transition-state theory on rev-vdW-DF2//r²SCAN+rVV10 gives MoCl5 adsorbed on a full inhibitor layer of butanethiol (bound by BuSH → C4H9S* + ½ H2; 5.7 per nm²) on bare Ru(0001) surface (at a gas pressure of 10 Pa, in a 1.57 nm² simulation cell) (remark: not checked against measurements; each molecule is taken to wait as the bound ion; the adsorbed precursor is ionized, so this holds only at about one per cell; with estimated vibrations) a log10 θ_mol,eq (fractional, non-reactive) at 400 °C of -3.9.

LAK on r²SCAN geometries gives a Zn atom (bonded to 4 O; 2.50 Å from the defect) at an O vacancy holding two H (charge +2; as one H on metal and a hydroxyl; the missing O was bonded to 1 In, 1 Ga and 1 Zn; nearest metals Ga at 1.6 Å, Zn at 2.0 Å, Zn at 3.0 Å, In at 3.0 Å and In at 3.6 Å) in amorphous InGaZnO4 with a low mass density of 5.24 g cm⁻³ (remark: such values missed their lab check; a learned potential made the glass) a nuclear quadrupole coupling constant C_Q of ⁶⁷Zn of -15.8 MHz.

PBE0-D3(BJ)//ωB97X-D3(BJ) gives the gas-phase dissociative electron attachment e⁻ + Te(NMe2)2 → Te(NMe2) + NMe2⁻ (remark: not checked against measurements) a thermochemical onset at 0 K of 1.24 eV.

scalar-relativistic MP2 predicts that an isolated pair of neutral Cs and Pb atoms (lowest electronic state found, spin-unrestricted) (remark: unlike r2SCAN's) has a twice the total spin projection (2S_z) at 0.9 Å of 3.

rev-vdW-DF2 predicts that the reaction Al(Me-amd)(CH3)2* → Al(CH3)2* + Me-amd* on Rh(111) (Me-amd: N,N'-dimethylacetamidinate) has an Al–N distance in the transition state, breaking bond of 2.77 angstrom, a magnitude of the TS imaginary frequency with the slab atoms held fixed of 131 cm^-1, a total net Bader charge of the adsorbed species in the TS geometry of 0.66 e and a ΔE_ZPE‡ for the forward reaction of -0.04 eV.

transition-state theory on r²SCAN+rVV10 predicts that aniline adsorbed on clean NiAl(110) (0.92 nm² of surface per supercell) (remark: not checked against measurements) has an Arrhenius activation energy for molecular desorption (250 °C) of 0.98 eV, a log10 of the pre-exponential factor for molecular desorption in s⁻¹ at 250 °C of 17.5, a log10 k_des (k_des in s⁻¹) for desorption of the intact molecule at 150 °C of 5.8, a log10 k_des (k_des in s⁻¹) for desorption of the intact molecule at 250 °C of 8.1, a log10 k_des (k_des in s⁻¹) for desorption of the intact molecule at 350 °C of 9.6 and a log10 k_des (k_des in s⁻¹) for desorption of the intact molecule at 450 °C of 10.6.

LAK on r²SCAN geometries gives an O atom (bonded to 1 Ga and 3 Zn at 1.86 to 2.10 Å) in amorphous GaZnO_x (Ga/Zn = 1/5) (defect-free quenched configuration #2) (remark: such values missed their lab check; a learned potential made the glass) a ¹⁷O quadrupole coupling C_Q (eQV_zz/h) of -3.72 MHz.

DFT (LDA) predicts that the polar Pca2₁ phase of ZrO2 with 3.12 cat.% Ca and compensating vacancies on 1.56% of O sites ((111) film, -2% epitaxial strain, one Zr31CaO63 SQS supercell) (remark: not checked against measurements) has a lattice parameter a of 5.171 angstrom, a b-axis length of 4.990 angstrom and a lattice parameter c of 5.021 angstrom.

DFT-r2SCAN predicts that an O atom (bonded to 2 In, 1 Ga and 1 Zn; 3.40 Å from the defect) at interstitial H (charge +1; as a hydroxyl; nearest metals Zn at 2.4 Å, Zn at 2.5 Å, In at 2.5 Å, Zn at 2.5 Å and Ga at 2.6 Å) in amorphous mixed oxide of indium, gallium and zinc in the atomic proportions 5:1:6 (remark: such values missed their lab check; a learned potential made the glass) has a ¹⁷O quadrupole coupling C_Q (eQV_zz/h) of 2.71 MHz and an asymmetry parameter η of the electric field gradient tensor of 0.37.

HSE06 ΔSCF gives a Ge atom (bonded to 4 O at 1.74 to 1.77 Å; 5.0 Å into the amorphous GeO2 from the interface) in a stack of GeO2/Ge(111) stack (remark: atoms' shifts narrowly missed their lab check; one small model of the interface; includes this model's interface dipole) a Ge 2p core-level shift with respect to the mean binding energy in the germanium interior of 2.47 eV.

PBE0-D3(BJ)/SMD//B3LYP-D4 gives low-k OSG Si-O scission by HF2⁻(aq) with NH4⁺(aq) (cluster model Si(OSiH3)2(CH3)-OSiH3) (associative route in 1 M pre-associated etchant with 3 extra explicit solvent waters) (remark: this method missed its lab check) a complexation free energy at 25 °C (reactant complex minus separated reactants) of 31.3 kJ mol⁻¹, a Gibbs free energy change for forming the intermediate adduct from the separated reactants at 25 °C of 65.8 kJ mol⁻¹ and a Gibbs free energy of the product complex relative to the separated reactants at 25 °C of 36.0 kJ mol⁻¹.

RPBE//rev-vdW-DF2 gives the dissociation of adsorbed Ta(NH3)I to adsorbed TaI and NH3 on N-terminated ε-TaN(10-11) a forward barrier E_a,fwd, referenced to the adsorbed reactant of 0.58 eV.